Simulation summary

Tb7Se8 (space group Fm-3m) was studied in r2SCAN, with independent particles, where its film extinction coefficient at 365 nm equals 0.65 and its index of refraction of the film at 365 nm equals 2.47. Within DFT (r2SCAN), Nb3Co2Si (space group #227) is found to have a volume per atom of 14.4 Å³/atom. LaAg4Ga2 (space group #65) (gap: HSE06, wavelength: 193, period: 100, width: 30, height: 150) was studied in Meep, on PBEsol, where its wire grid polarizer contrast ratio at 193 nm equals 8.9 dB and its wire grid polarizer transmission (193 nm) equals 24 %. ZnPdF6 (space group #148) was studied in perturbation theory (r2SCAN), where its AMSET input high-frequency relative permittivity equals 3.6.